Simulation summary

| compound | space group | system | theory | result |
|---|---|---|---|---|
| Cd2Ge2AsP3 | C2 | - | DFT-HSE06 | computed least direct gap 1.42 eV |
| Be1 Mg1 O4 Zn2 | Pmn21, No. 31 | - | DFT-r2SCAN | shear modulus 61 GPa; Young's modulus 163 GPa |
| Ge1 Na2 O3 | Cmc21, No. 36 | - | strained cells' levels (r2SCAN, without spin-orbit coupling) | electrons' deformation potential 1.6 eV |
| Bi2 Sr1 Te4 | R-3m, No. 166 | temperature: 600, bands: hse06, carriers: electrons, doping: 19 | AMSET without the carriers' screening of phonons (r2SCAN's bands fitted to HSE06's, without spin-orbit coupling) | Seebeck coefficient with 10¹⁹ electrons per cm³ at 600 K by AMSET -218 μV/K; peak power factor with electrons at 600 K by AMSET 4.4 μW/(cm K²); peak power factor with electrons at 600 K by AMSET along the best axis 5.8 μW/(cm K²); ratio of the best axis's peak power factor with electrons at 600 K by AMSET to the worst axis's at that doping 3.3; peak figure of merit with electrons at 600 K for an assumed lattice 0.22 |
| Ti3Ta2C4 | C2/m | (31-2) surface | DFT-r2SCAN | work function 4.01 eV |
| In2 Mg5 | Ibam, No. 72 | - | anisotropic Eliashberg theory in r2SCAN | superconducting temperature by anisotropic Eliashberg theory in r2SCAN, with any correction for spin-orbit coupling 0.1 K |
| AlB2-type ScB2 | P6/mmm | - | DFT-r2SCAN | width of the clear window above the lowest plasmon 0.00 eV; width of the hyperbolic range of photon energy 0.00 eV; lightness L* 69; redness a* -4; yellowness b* -4.1; least plasma energy over polarisations 5.32 eV |
| Nb2 Pd1 | Fmmm, No. 69 | - | DFT-r2SCAN | shear modulus 67 GPa; Young's modulus 180 GPa |
| O5 Ti2 V1 | P21/m, No. 11 | - | r2SCAN+U | volume 11.7 Å³/atom |
| Ca2 Co1 O6 Ta1 | P21/m, No. 11 | - | DFT-PBEsol | shear modulus 102 GPa; Young's modulus 259 GPa |
| InTe | Pm-3m | - | Meep, on r2SCAN+rVV10 | wire-grid extinction ratio at 193 nm 12.0 dB; wire-grid transmittance at 193 nm 28 % |
| BaIn2 | Imma | spin-orbit: if heavy | r2SCAN with the coupling to phonons | Sommerfeld coefficient γ in r2SCAN, with any correction for spin-orbit coupling 1.64 mJ/(mol K²) |